Computed values

gas-phase electron-impact dissociative ionization e + TaCl5(CO) → TaCl5⁺ + CO + 2e
functional: ωB97M-V//ωB97X-D3(BJ)
remark: not checked against measurements
thermochemical threshold energy at 0 K: 10.66 eV

the gas-phase dissociative ionization e⁻ + Ir(PF3) → Ir⁺ + PF3 + 2 e⁻
functional: B2GP-PLYP-D3(BJ)//ωB97X-D3(BJ)
remark: not checked against measurements; a ground state's spin is unsure
thermochemical threshold energy at 0 K: 11.60 eV

the gas-phase dissociative ionization e⁻ + FeCl(CO) → FeCl + CO⁺ + 2 e⁻
functional: ωB97M-V//ωB97X-D3(BJ)
remark: not checked against measurements; a ground state's spin is unsure
thermochemical threshold energy at 0 K: 15.76 eV

Rh⁺ production in the gas phase through e⁻ + RhO → Rh⁺ + O + 2e⁻
functional: CCSD(T)//ωB97X-D3(BJ)
remark: not checked against measurements; a large triples correction; an atom's spin-orbit lowering may be too small
thermochemical threshold energy at 0 K: 11.55 eV